## m-HfO2, N_{i}-Nb_{Hf}, charge -1, spin 1/2, about C1 symmetry, nucleus: Nb with 7 O at 2.00 to 2.33 Å and 1 N at 2.10 Å, part of the defect and with the most spin
PBEsol on HSE06 geometries results
remark: transition-metal guests' couplings missed their lab check; this charge is never the stable one; the orbital term is left out, and may be large
axial part (A∥ − A_iso)/2 of the niobium-93 hyperfine tensor: -82.6 MHz

## TiSi2 (space group Cmcm, #63), Br_{i}, most stable configuration, Br on the site of a displaced Si atom, 6 Ti and 7 Si neighboring Br, host Si left off lattice positions, Br from HBr with H2 evolution
PBEsol on rescaled r2SCAN geometries results
remark: not checked against measurements; the lowest interstitial has a host atom off its site, which may take a high barrier to reach
E_sol (no ZPE): 7.72 eV
impurity solution energy after r2SCAN zero-point correction: 7.72 eV

## the aqueous cleavage of the In-N bond of InF2(H2O)-NHIn(OH)2(H2O) (a cluster model of InN) by HF, 3 further explicit waters, etchant at 1 mol/L, a path on which the metal first binds the new group
LC-ωPBE-D3(BJ)/SMD//B3LYP-D4 results
remark: this method missed its lab check; includes the metal's uptake of water; the metal may hold too few waters; forms with a further bridge, which can be much lower, were left out
ΔG of the reactant complex vs. separated reactants (25 °C): -61.0 kJ/mol
G_rel of the 1st TS (forming In–F bond, 25 °C, zero at separated reactants): -30.1 kJ/mol
free energy at 25 °C of the intermediate with the bond unbroken and a new non-aqua ligand on the metal centre, relative to the isolated reactants: -75.0 kJ/mol
G_rel of the second TS (In–N bond rupture with 2 H transfers, 25 °C, isolated reactants = 0): 3.1 kJ/mol
Gibbs free energy change from the separated reactants to the product complex at 25 °C: -83.2 kJ/mol

## amorphous indium zinc oxide with an atomic In:Zn ratio of 5:1, In atom (bonded to 6 O at 2.12 to 2.30 Å), non-defective cell, melt-quench realization 6
HSE06 on r2SCAN geometries results
remark: such values missed their lab check, which had only other elements; a learned potential made the glass
¹¹⁵In nuclear quadrupole coupling constant (C_Q): 129 MHz